Calculations on CuGaTe₄Zn₂ [I4̄, no. 82] with the study of doping limits (r²SCAN, against HSE06's band edges) yield a p-type Fermi level limit above Ev of 0.10 eV and an n-type Fermi-level limit below EC of 0.63 eV.
Calculations on Ag2In2SeS3 [C2] with r2SCAN yield a high-frequency dielectric constant ε∞ (r2SCAN) of 7.00.
With r²SCAN+rVV10, we obtain for CaTl₂ [P6₃/mmc, no. 194] a rigidity modulus of 20 GPa and an elastic modulus (E) of 52 GPa.
Calculations on As₂Co₂La [I4/mmm, no. 139] with r2SCAN yield a rigidity modulus of 57 GPa and an elastic modulus (E) of 144 GPa.
Calculations on B₃Ca₄LiN₆ [Im3̄m, no. 229] with r2SCAN yield a density ρ of 2.65 g cm⁻³, a decomposition energy (negative if stable) of -41 meV atom⁻¹ and a cohesive energy Ec of 5.43 eV/atom. In experiments on it, the density is 2.615 g/cm³ (cubic, X-ray density).
Calculations on the (210) surface of UPtZn [Pnma] with r2SCAN yield a surface formation energy of 1.23 J/m2.
Calculations on Ba₃Cr₄O₃₂P₈Sb [P1, no. 1] with r²SCAN+U yield a bulk elastic modulus of 66 GPa.
With r²SCAN+rVV10, we obtain for the (110) CFLaN₂ surface [Cmcm, no. 63] an E_vac − E_VBM of 5.56 eV.
With HSE06, we obtain for O₅SbTa [C2/c, no. 15] a calculated minimum direct energy gap of 4.77 eV.
Calculations on zirconium orthogermanate [P4̄2₁m, no. 113] with r2SCAN yield a formation energy per atom of -2.65 eV/atom.
With r2SCAN, we obtain for BN₃Ti₆ [P2₁/m, no. 11] a bulk elastic modulus of 210 GPa.
With r²SCAN+rVV10, we obtain for the (100) D0a MoNi₃ surface (spin polarization neglected) an electron work function of 5.17 eV.
Calculations on C₃Nb₂Zr [P3̄m1, no. 164] with r2SCAN yield a bulk elastic modulus of 284 GPa.
With r2SCAN, we obtain for HgO₂Rb₂ [I4/mmm, no. 139] a rigidity modulus of 13 GPa and an elastic modulus (E) of 33 GPa.
Calculations on Cs₃I₇In₂ [C2/m, no. 12] with r²SCANh yield a cell volume per atom of 57.8 Å³ per atom.
Calculations on Na2CeCu2Te4 [C2/m] with r²SCAN+rVV10 yield a formation energy per atom of -0.88 eV/atom.